Computed values

Si7C3 (#160) was studied in MEAM (force field) (remark: doubtful: it relaxed to a cell whose proportions differ from the given one's by over 8%; without LO-TO splitting), where its highest optical phonon frequency at Γ equals 978 1/cm.
Within PET-OMat-S (machine-learned potential), MnSb4 (#12) is found to have a mean atomic volume of 26.9 Å^3/atom.
PbSnSSe (P4/mmm) was studied in DFT-LDA, where its mean atomic volume equals 25.3 Å^3/atom.
HfZrO4 (#119) (+3% (001) biaxial strain, out-of-plane dimension fixed) was studied in GGA-PBEsol (remark: without LO-TO splitting), where its highest optical phonon frequency at Γ equals 549 1/cm.
Within GGA-PBEsol, Hf2SrBaO6 (#225) is found to have a computed bandgap of 3.61 eV.
In2SeS (#31) was studied in MACE-MPA-0 (machine-learned potential), where its formation energy per atom equals -0.49 eV per atom.
Within PET-OMat-S (machine-learned potential), Ce (Cmcm) is found to have an energy relative to fcc of 48.51 meV atom⁻¹.
Within B3PW91, SiGe (#156) (+3.6% (0001) biaxial strain, out-of-plane dimension fixed) is found to have a computed direct gap Eg,dir of 1.201 eV.
Within DFT-LDA, ScGaN2 (R-3m) (on the lattice of ScAlN2) is found to have a lowest optical phonon frequency at Γ (imaginary shown as negative) of 162.4 1/cm.
NaGaSe2 (I4/mcm) (on the lattice of NaGaTe2) was studied in GW (G0W0@PBE), where its computed bandgap equals 2.39 eV.
Within HSE, GeSnO4 (#65) is found to have a computed bandgap of 3.15 eV.
A two-dimensional (2D) nanosheet of HfS2 (+0.75% in-plane uniaxial strain perpendicular to the shortest lattice vector) was studied in MACE-MPA-0 (machine-learned potential), where its energy relative to the unstrained structure equals 0.519 meV atom⁻¹ and its uniaxial membrane stress (negative in compression) equals 0.575 N/m.